formula & symmetry & system & method & remark & Hf-177 isotropic HFCC [MHz] & ¹⁷⁷Hf dipolar HFC A$_{dip}$ (A∥ = A$_{iso}$ + 2A_dip) [MHz] \\
\hline
HfZrO4 & Pc & W on Hf's site next to interstitial H, polar orthorhombic phase, Hf and Zr in alternate (001) planes, charge -1, spin 1, about C1 symmetry, nucleus: Hf with 7 O at 2.04 to 2.28 Å, 3.34 Å from the atom with the most spin & DD-PBE0 on HSE06 geometries & hardly checked against measurements for such a metal; the isotropic part lacks core polarization & 4.50 & 0.29 \\
monoclinic hafnia & #14 & W$_\text{Hf}$–Sn$_\text{Hf}$ center, charge 0, spin 1, about C1 symmetry, nucleus: Hf with 7 O at 2.05 to 2.25 Å, 3.42 Å from the atom with the most spin & hybrid DFT (HSE06) & hardly checked against measurements for such a metal; the isotropic part lacks core polarization & 8.09 & 0.28 \\
alpha-quartz germania & - & Hf$_\text{Ge}$ defect, charge +1, spin 1/2, about C1 symmetry, nucleus: Hf with 4 O at 1.90 to 2.11 Å, part of the defect, 2.11 Å from the atom with the most spin & DD-PBE0 on HSE06 geometries & the isotropic part lacks core polarization & -30.7 & -1.32 \\
A-lanthana & - & V$_\text{O}$–Hf$_\text{La}$ center, charge -3, spin 1, on the O site with 4 La at a mean 2.39 Å, about Cs symmetry, nucleus: Hf with 3 O at 2.04 Å, part of the defect, 3.44 Å from the atom with the most spin & hybrid DFT (HSE06) & hardly checked against measurements for such a metal; the ground state is unsure; the isotropic part lacks core polarization & -79.2 & -3.31 \\
α-quartz silicon dioxide & - & Hf$_\text{Si}$–C$_\text{Si}$ center, charge +1, spin 1/2, about C1 symmetry, nucleus: Hf with 4 O at 1.89 to 2.04 Å, part of the defect, 2.94 Å from the atom with the most spin & r2SCAN on HSE06 geometries & the isotropic part lacks core polarization & -0.93 & -0.16 \\
wurtzite aluminum nitride & - & V$_\text{Al}$–Hf$_\text{Al}$ center, charge 0, spin 1, about Cs symmetry, nucleus: Hf with 5 N at 1.95 to 2.60 Å, part of the defect, 4.3 Å from the atom with the most spin & PBEsol on HSE06 geometries & the isotropic part lacks core polarization & -1.63 & 0.73 \\